{"formula": "monoclinic O4 Sr1 W1", "sg": "P21/c", "case": "temperature: 300", "xc": "Boltzmann equation in r²SCAN+U", "lattice thermal conductivity along the least conductive direction at 300 K (BTE, r2SCAN+U) [W/m·K]": 0.90, "ratio of κph along the most conductive direction to that along the least conductive (300 K, Boltzmann equation, r²SCAN+U)": 1.50, "average frequency-normalised phonon broadening at 300 K at the r2SCAN+U level [%]": 3.8, "relative coherence contribution to the lattice thermal conductivity at 300 K (r2SCAN+U) [%]": 43}